Calculated properties

[rVV10] Hf2Nb2S5Te3 (space group Pm, no. 6): DOS near EF (about ±0.4 eV) = 0.527 states/eV per atom
[optB86b-vdW] Nb2Al3 (space group C2/m): DOS near EF (about ±0.2 eV) = 0.489 states/eV per atom
[PBEsol+DMFT] Mn2IrAl (space group F-43m, no. 216), (110) surface plane, 4.1 Å thick film: maximum long-time d-shell magnetic moment in the paramagnetic phase = 4.041 μB, highest instantaneous on-site magnetic moment of the d electrons = 4.120 μB
[PBEsol] Fe4Co4Ni5 (space group I4/m, no. 87): DOS near EF (about ±0.4 eV) = 0.947 states/eV per atom, spin polarization P close to the Fermi level = -53.16 %, largest on-site spin moment = 2.678 μB
[PBEsol] In4GeS3 (space group Pmmn, no. 59), (100) surface plane, 11.1 Å thick film: DOS near EF (about ±0.2 eV) = 0.302 states/eV per atom
[v2-sregTM] CePt3B (space group Pm-3m, no. 221) (remark: doubtful: the average over energy may be far from the value at the Fermi level itself, and can even change the other way): DOS near EF (about ±0.4 eV) = 1.263 states/eV per atom
[PET-OMat-S (machine-learned potential)] MnNi5 (space group P-62m, no. 189), (10-10) surface plane, 14.8 Å thick film: surface formation energy = 2.5 J m-2
[r²SCAN+rVV10] LiCrGe2O6 (space group C2/c, no. 15), (001) surface plane, 5.1 Å thick film (remark: doubtful: it includes the strain energy of another functional's geometry): surface formation energy = 1.6 J m-2
[r2SCAN] VRh5 (space group Cmmm, no. 65): DOS near EF (about ±0.2 eV) = 0.743 states/eV per atom
[MACE-MPA-0 (machine-learned potential)] LaCuS2 (space group P3m1), (11-20) surface, 6.1 Å film: surface formation energy = 0.5 J m-2
[r²SCAN+rVV10] Ca2MnI6 (space group P-31m), sheet, 1 layer: average distance from each atom to its closest neighbor = 2.976 Å, thickness t measured between outermost atomic centres = 3.462 Å, lattice parameter along the a axis = 7.551 Å
[r2SCAN] Zr3TiTe8, Cl substituting for Te (next to 1 Ti and 2 Zr) in a sheet, 1 in 24: lattice parameter along the a axis = 7.917 Å, thickness t measured between outermost atomic centres = 3.635 Å, average nearest-neighbor distance at the 3-coordinate dopant site = 2.726 Å, areal strain based on area per atom = -0.699 %